First-principles data

formula & space group & theory & result \\
\hline
Nb3CuAl3Si2 & P-62m & DFT (r2SCAN) & interband ε2 (3 eV) 21; interband ε2 (5 eV) 13 \\
Ba$_{2}$SrGe$_{2}$ & Immm & DFT (r2SCAN) & mean Bader charge (Ba) 1.10 e; mean Bader charge (Sr) 1.26 e; mean Bader charge (Ge) -1.73 e \\
ZnNiCrO(PO$_{4}$)$_{2}$ & Pnma & r²SCAN+U & electron density of states mass 5.9 m_e; effective density of conduction states at 300 K 3.6e+20 per cm³; distance to the next conduction band of its spin 0.00 eV; distance to the conduction bottom of the other spin 1.76 eV; hole mass 4.7 m_e; hole density of states mass 4.2 m_e \\
Mg$_{2}$ZrIn$_{5}$ & I4/mmm & DFT (r2SCAN) & reflectance (450 nm) 69 %; reflectance (550 nm) 71 %; reflectance (633 nm) 69 %; reflectance (650 nm) 68 % \\